crystal  symmetry  case  theory  remark  result
Sb₂Te₃ (antimony(III) telluride)  -  Sb PKA, tetradymite, 140-atom cell, T = 0 K, lattice relaxed with r2SCAN+rVV10, knock-on atom with 6 Te neighbours, launched along [-0.84 1 -0.16 -0.28], 14° from pointing straight at a bonded neighbour, 0.8 Å miss distance from the Te atom 3.1 Å ahead  r²SCAN molecular dynamics  -  greatest distance of the primary recoil atom from its original site for an initial kinetic energy of 6.91 eV 1.32 angstrom; greatest distance of the primary recoil atom from its original site for an initial kinetic energy of 9.95 eV 1.54 angstrom; greatest distance of the primary recoil atom from its original site for an initial kinetic energy of 10.9 eV 1.61 angstrom; greatest distance of the primary recoil atom from its original site for an initial kinetic energy of 11.9 eV 1.69 angstrom
SiC (silicon carbide)  P6₃mc, #186  Si PKA, 4H polytype, PKA on one of the inequivalent sites with 4 C nearest neighbors, 192-atom supercell at 0 K, recoil along [1 -0.61 -0.39 0.7], 33° from the direction to a bonded neighbor, impact parameter 0.7 Å with the Si atom 3.0 Å ahead  r²SCAN molecular dynamics  -  greatest distance of the primary recoil atom from its original site for an initial kinetic energy of 35.7 eV 2.25 angstrom; greatest distance of the primary recoil atom from its original site for an initial kinetic energy of 42.8 eV 2.44 angstrom; greatest distance of the primary recoil atom from its original site for an initial kinetic energy of 51.4 eV 2.63 angstrom; greatest distance of the primary recoil atom from its original site for an initial kinetic energy of 61.6 eV 2.82 angstrom; greatest distance of the primary recoil atom from its original site for an initial kinetic energy of 74 eV 3.00 angstrom; greatest distance of the primary recoil atom from its original site for an initial kinetic energy of 81 eV 3.10 angstrom
WSe₂ (tungsten diselenide)  -  Se PKA, 2H polytype, bonded to 3 W, 150-atom supercell at 0 K, r2SCAN+rVV10 lattice, recoil along [0.8 -1 0.2 -0.14], 60° off a bond direction, passing 1.5 Å from the Se atom 3.0 Å ahead  r²SCAN molecular dynamics  may be off, as a trajectory didn't conserve energy well  greatest distance of the primary recoil atom from its original site for an initial kinetic energy of 15.7 eV 5.12 angstrom
HfO₂ (hafnia)  -  O PKA, monoclinic baddeleyite, a < b < c, β = 99°, PKA coordinated by 4 Hf, 192-atom supercell at 0 K, recoil direction about 3° from [100] and 61° from the direction to a bonded neighbor, impact parameter 1.1 Å to the O atom 2.8 Å ahead  r²SCAN molecular dynamics  -  greatest distance of the primary recoil atom from its original site for an initial kinetic energy of 35.7 eV 4.81 angstrom; greatest distance of the primary recoil atom from its original site for an initial kinetic energy of 39.1 eV 5.37 angstrom; greatest distance of the primary recoil atom from its original site for an initial kinetic energy of 42.8 eV 7.60 angstrom
Si2N2O  -  recoiling O atom, sinoite structure, axes c < b < a, bonded to 2 Si, 200-atom cell at 0 K, kicked about 3° off [001], 79° from pointing at a bonded neighbour, on a line that passes 0.2 Å from the O atom 4.8 Å ahead  r²SCAN molecular dynamics  -  greatest distance of the primary recoil atom from its original site for an initial kinetic energy of 11.9 eV 1.93 angstrom; greatest distance of the primary recoil atom from its original site for an initial kinetic energy of 14.3 eV 2.26 angstrom; greatest distance of the primary recoil atom from its original site for an initial kinetic energy of 15.7 eV 2.76 angstrom
ordered Si₀.₅Ge₀.₅  F4̄3m, #216  Si PKA, T = 0 K, 144 atoms, CN = 4 (Ge), initial velocity along [-1 0.15 0.55], 46° off the PKA→bonded neighbor vector, impact parameter b = 1.1 Å to Ge 4.5 Å ahead  r²SCAN molecular dynamics  -  greatest distance of the primary recoil atom from its original site for an initial kinetic energy of 20.6 eV 3.50 angstrom; greatest distance of the primary recoil atom from its original site for an initial kinetic energy of 24.8 eV 3.44 angstrom; greatest distance of the primary recoil atom from its original site for an initial kinetic energy of 27.1 eV 3.40 angstrom; greatest distance of the primary recoil atom from its original site for an initial kinetic energy of 29.7 eV 3.35 angstrom; greatest distance of the primary recoil atom from its original site for an initial kinetic energy of 35.7 eV 3.41 angstrom; greatest distance of the primary recoil atom from its original site for an initial kinetic energy of 42.8 eV 3.48 angstrom
InGaZnO₄ (IGZO)  -  O PKA, Ga/Zn-ordered layered cell with b shortest and c longest, coordinated by 2 Ga and 2 Zn, 182-atom cell at 0 K, launched roughly opposite one of its bonds (≈3° off), 62° off the closest bond direction, 102° to c, missing the O atom 4.2 Å downrange by 1.0 Å  r²SCAN molecular dynamics  may be off, as a trajectory didn't conserve energy well  greatest distance of the primary recoil atom from its original site for an initial kinetic energy of 15.7 eV 4.20 angstrom